LDA run on ZrTi3O8 (space group I-42m) (remark: doubtful: it includes the strain energy of another functional's geometry) finished: mixing energy relative to ZrO2 and TiO2 in the P42/nmc structure = -2.075 meV/atom
LDA run on ZrTiO4 (space group I41/a) (remark: doubtful: the cell and its end members may not have kept one structure) finished: mixing energy relative to ZrO2 and TiO2 in the P42/nmc structure = -48.86 meV/atom
PBEsol run on Zr3TiO8 (space group I-42m) (remark: doubtful: it includes the strain energy of another functional's geometry) finished: mixing energy relative to ZrO2 and TiO2 in the P42/nmc structure = -25.76 meV/atom